Calculated properties

| crystal | symmetry | functional | remark | result |
|---|---|---|---|---|
| NiScB2 | Pnma | DFT (r2SCAN) | - | partial DOS of Sc 3d states at E_F per eV and Sc atom 0.56; partial DOS of Ni 3d states at E_F per eV and Ni atom 0.40; partial DOS of B 2p states at E_F per eV and B atom 0.17 |
| black phosphorus (P) | - | r²SCAN+rVV10 | - | L* value 67; CIELAB a* 1; CIELAB yellow-blue coordinate b* -2; chroma in the CIE L*a*b* colour space 3 |
| NiGdC2 | Amm2 | DFT (r2SCAN) | - | D(E_F) 0.25 per eV per atom |
| ThSrLi2Cl8 | P2/m | DFT (r2SCAN) | - | non-SOC r2SCAN band gap 4.56 eV |
| Na3Ca2ReO6 | C2/m | DFT (r2SCAN) | - | average electron effective mass 22.00 m₀ |
| NaAmC2O6 | Pmc2_1 | DFT (r2SCAN) | - | maximum sphere-projected spin moment 5.60 μ_B; energy of the lowest competing magnetic order relative to the lowest altermagnetic order -0.7 meV per magnetic atom |
| In4YLa | F-43m | DFT (r2SCAN) | - | interband contribution to ε_2 at 0.5 eV 28; interband contribution to ε_2 at 0.75 eV 40; interband contribution to ε_2 at 1 eV 53; interband contribution to ε_2 at 1.25 eV 44; interband contribution to ε_2 at 1.5 eV 34; interband contribution to ε_2 at 2 eV 34 |
| TiCu7Al5 | Imm2 | DFT (r2SCAN) | - | D(E_F) 0.31 per eV per atom |
| TlBe2Hf2 | Cmmm | DFT (r2SCAN) | - | partial DOS of Hf 5d states at E_F per eV and Hf atom 0.68; partial DOS of Tl 6s states at E_F per eV and Tl atom 0.006; partial DOS of Tl 6p states at E_F per eV and Tl atom 0.25 |
| Ga3Sn5F19 | I4cm | DFT (r2SCAN) | - | E_form -2.62 eV per atom |
| VBO3 | P2_1/m | r²SCAN+U shifted to the HSE06 gap | - | direct absorption onset at α = 1 μm⁻¹ 3.09 eV; computed optical absorption onset relative to E_g 0.08 eV; direct absorption onset at α = 10 μm⁻¹ 3.17 eV; α_dir(589 nm) 0.00 per μm; ideal solar cell efficiency η (thickness L = 0.5 μm, direct absorption) 3.6 % |
| V2O3F3 | P1 | r²SCAN+U | - | E_hull 8 meV/atom; ρ 3.48 g/cm³ |
| LaNiAl3 | Pnma | DFT (r2SCAN) | - | elastic stiffness constant C11 155 GPa; elastic stiffness constant C12 33.6 GPa; elastic stiffness constant C13 50.9 GPa; elastic stiffness constant C22 161 GPa; elastic stiffness constant C23 53.8 GPa; elastic stiffness constant C33 158 GPa |
| Ni3AgO | Pm-3m | DFT (r2SCAN) | - | mean atoms-in-molecules (AIM) basin volume for Ni 10.8 Å³; mean atoms-in-molecules (AIM) basin volume for Ag 16.7 Å³; mean atoms-in-molecules (AIM) basin volume for O 7.7 Å³ |
| Ir6MnCr | P-6m2 | DFT (r2SCAN) | metallic, and in good metals electrons carry most of the heat | B/G ratio 1.89; longitudinal elastic wave velocity (v_l) 5.13 km s⁻¹; transverse speed of sound 2.86 km s⁻¹; Debye-averaged speed of sound 3.18 km s⁻¹; Debye characteristic temperature 395 K; κ_ph,min 1.1 W m-1 K-1 |
| In4Pd2NiSr | R-3m | DFT (r2SCAN) | - | L* value 77; CIELAB a* 1; CIELAB yellow-blue coordinate b* 6; chroma in the CIE L*a*b* colour space 7 |